Q: What does RPBE ΔSCF on r2SCAN+rVV10 geometries give for a Cl atom (in Cl3Si; bonded to Si; one of 2 alike) of reacted Si2Cl6 (split into Cl2Si (on Ir), Cl3Si (on Ir) and Cl (on Ir)) on bare Ir(111) (coverage 0.98 per nm²) (remark: not checked against measurements; other products may be lower)?
A: The Cl 2p3/2 binding energy shift relative to Cl bonded to Si in gas-phase Si$_{2}$Cl$_{6}$ (work function of the adsorbate-free surface added) is -2.09 eV.

Task: estimate the PBEsol ΔSCF on r2SCAN+rVV10 geometries result for a Cl atom (bonded to Si; accepting 2 H bonds from O) of intact adsorbed SiH2Cl2 on a-Al$_{2}$O$_{3}$ with OH coverage of 7.2 nm⁻² (adsorbed at an areal density of 0.90/nm²) (remark: not checked against measurements; one small patch, and a learned potential made the glass; the surface is metastable, as it has a lower form; a bond of the surface opens).
Answer: Cl 2p3/2 core-electron binding energy shift (ΔCEBE) relative to Cl bound to Si in an isolated SiH$_{2}$Cl$_{2}$ molecule -2.89 eV

Task: estimate the r2SCAN ΔSCF on r2SCAN+rVV10 geometries result for a Cl atom (in Cl2Si; bonded to Si, and to W of the surface) of reacted Si2Cl6 (split into ClSi (on W), Cl2Si (on W) and 3 × Cl (on W)) on W(110) (clean surface) (adsorbed at an areal density of 0.88/nm²) (remark: not checked against measurements; other products may be lower).
Answer: Cl 2p3/2 binding energy shift relative to Cl bonded to Si in gas-phase Si$_{2}$Cl$_{6}$ (work function of the adsorbate-free surface added) -2.96 eV, initial-state part of BE(Cl 2p3/2) + Φ(adsorbate-free surface) − BE(2p3/2 of Si-bonded Cl in Si$_{2}$Cl$_{6}$ gas) -0.16 eV and final-state relaxation contribution to the Cl 2p3/2 chemical shift from chlorine bonded to silicon in the free Si$_{2}$Cl$_{6}$ molecule, vacuum-referenced by adding the adsorbate-free surface's work function -2.80 eV

Q: What does PBEsol ΔSCF on r2SCAN+rVV10 geometries give for a Cl atom (bonded to Si, and to Si of the surface) of intact adsorbed SiMe3Cl on bare β-Si3N4(0001) (coverage 0.67 per nm²) (remark: not checked against measurements; the surface is metastable, as it has a lower form; at best metastable, as a reacted form is lower)?
A: The Cl 2p3/2 binding energy shift relative to Cl bonded to Si in gas-phase trimethylchlorosilane is 1.02 eV.

Task: estimate the HSE06 ΔSCF on r2SCAN+rVV10 geometries result for a Cl atom (bonded to Al, and to Zn of the surface; accepting an H bond from O) of intact adsorbed AlMe2Cl on a-InGaZnO$_{4}$ with OH coverage of 6.9 nm⁻² (adsorbed at an areal density of 0.86/nm²) (remark: not checked against measurements; one small patch, and a learned potential made the glass; the surface is metastable, as it has a lower form; a bond of the surface opens).
Answer: core-level Cl 2p3/2 binding-energy shift (relative to Cl bonded to Al in gaseous AlMe2Cl) -1.21 eV

Q: What does r2SCAN ΔSCF on r2SCAN+rVV10 geometries give for a Cl atom (bonded to Mo) of intact adsorbed MoOCl4 on clean NiSi(010) surface (indexed in Pnma with b as the shortest axis) (adsorbed at an areal density of 0.89/nm²) (remark: not checked against measurements; the thin slab distorts; the surface is metastable, as it has a lower form; at best metastable, as a reacted form is lower; a charge-transfer final state, so the main line may lie higher)?
A: The Cl 2p3/2 binding energy shift relative to Cl bonded to Mo in gas-phase MoOCl$_{4}$ (work function of the adsorbate-free surface added) is -3.63 eV and the final-state relaxation contribution to the Cl 2p3/2 chemical shift from chlorine bonded to molybdenum in the free MoOCl$_{4}$ molecule, vacuum-referenced by adding the adsorbate-free surface's work function is -1.99 eV.

Q: What does r2SCAN ΔSCF on r2SCAN+rVV10 geometries give for a Cl atom (in ClMoO2; bonded to Mo) of the adsorbed product of the step O-H* + MoO2Cl2 → O-MoO2Cl* + HCl on O-terminated TiN(111) (1 ML of O on the sites of the next N layer, with H on one third of the O atoms) (adsorbed at an areal density of 1.08/nm²) (remark: not checked against measurements; an idealized termination; the product may have lower forms)?
A: The Cl 2p3/2 binding energy shift relative to Cl bonded to Mo in gas-phase MoO$_{2}$Cl$_{2}$ (work function of the adsorbate-free surface added) is -4.04 eV, the initial-state part of BE(Cl 2p3/2) + Φ(adsorbate-free surface) − BE(2p3/2 of Mo-bonded Cl in MoO$_{2}$Cl$_{2}$ gas) is -1.48 eV and the final-state relaxation contribution to the Cl 2p3/2 chemical shift from chlorine bonded to molybdenum in the free MoO$_{2}$Cl$_{2}$ molecule, vacuum-referenced by adding the adsorbate-free surface's work function is -2.56 eV.

Task: estimate the RPBE ΔSCF on r2SCAN+rVV10 geometries result for a Cl atom (in Cl3Mo; bonded to Mo, and to Si of the surface; one of 3 alike) of reacted MoCl5 (split into Cl3Mo (on Co and Si), Cl (on Co and Si) and Cl (on Si)) on bare CoSi2(111), ending in a Si-Co-Si trilayer (coverage 0.91 per nm²) (remark: not checked against measurements; other products may be lower).
Answer: Cl 2p3/2 binding energy shift relative to Cl bonded to H in gas-phase HCl (work function of the adsorbate-free surface added) -3.78 eV

Task: estimate the r2SCAN ΔSCF on r2SCAN+rVV10 geometries result for a Cl atom (bonded to Mo, and to Hf of the surface; accepting an H bond from O) of intact adsorbed MoOCl4 on a-HfO$_{2}$ with OH coverage of 6.7 nm⁻² (adsorbed at an areal density of 0.84/nm²) (remark: not checked against measurements; one small patch, and a learned potential made the glass; at best metastable, as a reacted form is lower; a bond of the surface opens).
Answer: Cl 2p3/2 core-electron binding energy shift (ΔCEBE) relative to Cl bound to Mo in an isolated MoOCl$_{4}$ molecule -2.54 eV, initial-state contribution to the Cl 2p3/2 core-level shift relative to Cl bonded to Mo in gas-phase MoOCl$_{4}$ -1.57 eV and final-state term of ΔBE(Cl 2p3/2) vs. gas-phase MoOCl$_{4}$ (reference Cl bonded to Mo) -0.97 eV

Q: What does PBEsol ΔSCF on r2SCAN+rVV10 geometries give for a Cl atom (in Cl2HOTi; bonded to Ti; one of 2 alike) of the adsorbed product of the step O-TiCl3* + H2O → O-TiCl2(OH)* + HCl (earlier: TiCl4 binds at O-H and loses Cl as HCl) on hydroxylated (001) surface of anatase TiO$_{2}$ with 4.7 terminal OH groups per nm² (adsorbed at an areal density of 0.78/nm²) (remark: not checked against measurements; the real surface's full reconstruction is left out; the product may have lower forms)?
A: The Cl 2p3/2 core-electron binding energy shift (ΔCEBE) relative to Cl bound to Ti in an isolated TiCl$_{4}$ molecule is -1.93 eV.

Task: estimate the HSE06 ΔSCF on r2SCAN+rVV10 geometries result for a Cl atom (bonded to Si of the surface) of reacted MoO2Cl2 (split into ClMoO2 (on Ge and Si) and Cl (on Si)) on bare Si$_{0.5}$Ge$_{0.5}$(100) in the p(2×2) buckled-dimer reconstruction (adsorbed at an areal density of 0.82/nm²) (remark: not checked against measurements; one random arrangement of the alloy; other products may be lower).
Answer: Cl 2p3/2 core-electron binding energy shift (ΔCEBE) relative to Cl bound to Mo in an isolated MoO$_{2}$Cl$_{2}$ molecule -3.09 eV

Task: estimate the HSE06 ΔSCF on r2SCAN+rVV10 geometries result for a Cl atom (bonded to Ta; Cl-Ta 2.26 Å) of intact adsorbed TaCl5 on amorphous SiO2 with 4.1 OH per nm² (coverage 0.69 per nm²) (remark: not checked against measurements; one small patch, and a learned potential made the glass; the surface is metastable, as it has a lower form).
Answer: Cl 2p3/2 core-level shift relative to Cl bonded to Ta in gas-phase TaCl$_{5}$ (heavy-atom neighbor at 2.27 Å) -1.18 eV